First-principles data

Within r2SCAN+rVV10, a free-standing (010) slab of monoclinic (P21/c) ZrO2 with 6 cation layers (2 × (O → NH) per face per cell, cell area 27 Å²) (remark: not checked against measurements; sensitive to the arrangement of H; the k-mesh can miss a band edge) is found to have a mean ionization potential (IP) of the top and bottom surfaces of 5.95 eV, an average electron affinity (EA) of the top and bottom surfaces of 2.01 eV and a calculated bandgap energy (counting any surface states) of 3.94 eV.
a free-standing (001) slab of monoclinic (P21/c) HfO2 with 6 cation layers (H2O uptake: 1 per 26 Å² per face) was studied in one-shot HSE06 on r2SCAN+rVV10 orbitals and geometries (remark: not checked against measurements; sensitive to the arrangement of H; the k-mesh can miss a band edge), where its mean ionization potential (IP) of the top and bottom surfaces equals 7.89 eV, its average electron affinity (EA) of the top and bottom surfaces equals 1.99 eV and its calculated bandgap energy (counting any surface states) equals 5.90 eV.
a vacuum-separated Hf0.5Zr0.5O2 (110) slab containing 2 cation planes and constructed from the tetragonal structure (space group P42/nmc) (orientation given for a 3.6 × 3.6 × 5.2 Å bulk cell, Hf planes alternating with Zr planes, adsorbate-free, no symmetry breaking allowed) was studied in HSE06 on r2SCAN+rVV10 geometries (remark: not checked against measurements; keeps its phase only while its symmetry is held; the k-mesh can miss a band edge), where its mean ionization potential (IP) of the top and bottom surfaces equals 7.80 eV, its average electron affinity (EA) of the top and bottom surfaces equals 5.28 eV and its calculated bandgap energy (counting any surface states) equals 2.52 eV.